DFT results

With r2SCAN meta-GGA, we obtain for the (010) surface of Bi2Si2O7 (C2/m) (ending in Bi over 2 O, from the bulk band edges) an E<sub>vac</sub> − E<sub>VBM</sub> of 5.56 eV.
Calculations on a (101) slab of pseudo-scheelite CsReO<sub>4</sub> (O-terminated, with O, Re, O, ReO<sub>2</sub>, 2 O and Cs beneath, from the bulk band edges) with HSE06 hybrid DFT yield an E<sub>vac</sub> − E<sub>VBM</sub> of 9.67 eV.
Calculations on a (001) slab of double perovskite Sr<sub>2</sub>GdSbO<sub>6</sub> (O-terminated, with 2 Sr beneath, from the bulk band edges) with r2SCAN meta-GGA yield an E<sub>vac</sub> − E<sub>VBM</sub> of 4.46 eV.
Calculations on a (120) slab of ZnAlON (Pca2<sub>1</sub>, orthorhombic) (ZnAlON-terminated, with ZnAlON beneath, from the bulk band edges) with HSE06 hybrid DFT yield an E<sub>vac</sub> − E<sub>VBM</sub> of 6.70 eV.
Calculations on a (100) slab of TaNiGa (F-43m, cubic) (TaGa-terminated, with Ni beneath, from the bulk band edges) with r2SCAN meta-GGA yield an E<sub>vac</sub> − E<sub>VBM</sub> of 4.74 eV.
With r2SCAN meta-GGA, we obtain for the (130) surface of BaCuScSe3 (Cmcm) (ending in Cu over Ba, from the bulk band edges) an E<sub>vac</sub> − E<sub>VBM</sub> of 3.91 eV.
Calculations on a (01-12) slab of Ba<sub>3</sub>MnNb<sub>2</sub>O<sub>9</sub> (P-3m1, trigonal) (terminated by a half-occupied layer of O, with BaNbO beneath, from the bulk band edges) with HSE06 hybrid DFT yield an E<sub>vac</sub> − E<sub>VBM</sub> of 5.05 eV.
Calculations on a (1-11) slab of SrCo<sub>2</sub>(PO<sub>4</sub>)<sub>2</sub> (P-1, triclinic) (O-terminated, with Co beneath, from the bulk band edges) with r2SCAN+U yield an E<sub>vac</sub> − E<sub>VBM</sub> of 6.37 eV.
With r2SCAN meta-GGA, we obtain for a (112) slab of AlVO<sub>4</sub> (I-4, tetragonal) (terminated by a half-occupied layer of O, with 2 O and AlV beneath, from the bulk band edges) an E<sub>vac</sub> − E<sub>VBM</sub> of 8.89 eV.
Calculations on a (11-20) slab of Er<sub>3</sub>CuSnS<sub>7</sub> (P6<sub>3</sub>, hexagonal) (Er-terminated, with Er and 3 S beneath, from the bulk band edges) with HSE06 hybrid DFT (remark: 4f levels left out) yield an E<sub>vac</sub> − E<sub>VBM</sub> of 4.89 eV.
With r2SCAN meta-GGA, we obtain for a (01-12) slab of BaAg<sub>6</sub>F<sub>12</sub> (R-3m, rhombohedral) (terminated by 2 F (out of AgF<sub>2</sub>), with Ag (out of AgF<sub>2</sub>) and 2 F beneath, from the bulk band edges) an E<sub>vac</sub> − E<sub>VBM</sub> of 6.61 eV.
Calculations on a (001) slab of Sr<sub>5</sub>As<sub>4</sub> (Cmce, orthorhombic) (terminated by 2 Sr, with As beneath, from the bulk band edges) with HSE06 hybrid DFT yield an E<sub>vac</sub> − E<sub>VBM</sub> of 2.54 eV.
Calculations on the (01-12) surface of calcite-type InBO3 (R-3c) (ending in half a plane of BO over O, from the bulk band edges) with HSE06 hybrid DFT yield an E<sub>vac</sub> − E<sub>VBM</sub> of 9.20 eV.
With r2SCAN meta-GGA, we obtain for a (001) slab of Ag<sub>2</sub>MgGeO<sub>4</sub> (I-4, tetragonal) (terminated by a half-occupied layer of AgMg, with 2 O beneath, from the bulk band edges) an E<sub>vac</sub> − E<sub>VBM</sub> of 6.30 eV.
Calculations on a (010) slab of alpha-Bi<sub>2</sub>Mo<sub>3</sub>O<sub>12</sub> (O-terminated, with 5 O beneath, from the bulk band edges) with HSE06 hybrid DFT yield an E<sub>vac</sub> − E<sub>VBM</sub> of 8.12 eV.
With HSE06 hybrid DFT, we obtain for a (112) slab of CaSn<sub>4</sub>Te<sub>5</sub> (I4/mmm, tetragonal) (terminated by a half-occupied layer of CaTe, with SnTe beneath, from the bulk band edges) an E<sub>vac</sub> − E<sub>VBM</sub> of 3.98 eV.